DFT results

Within r²SCAN+rVV10, the etch step (*O)2SiF2 + HF(g) + NH3(g) → (*O)SiF3 + *OH + NH3(g) (HF breaking the Si-O back bond, with NH3 as the proton's relay) on hydroxylated α-quartz SiO₂(0001) with 9.7 geminal silanols per nm² (1.44 nm² cell) (remark: the saddle covers only a later part of the step) is found to have a lower bound on ν‡, the imaginary frequency at the saddle point of 292 cm-1. The etch step Cl2(g) → Cl (on a further Ge) + Cl (on a further Si), with the surface's Ge-Si parted (the first reaction of Cl2 near the Si-Ge dimer bond of (*GeH)(*Si)2SiH) on Si0.5Ge0.5(100)-(2×1), with one H on each dimer atom (at a site with one Si that starts bonded to H at 1.49, Si at 2.35, Si at 2.36 and Ge at 2.46 Å, 1.22 nm² cell) was studied in r²SCAN+rVV10 (remark: one random arrangement of the alloy; so low a frequency is only rough), where its ν_imag(TS) (lower bound) equals 99 cm-1.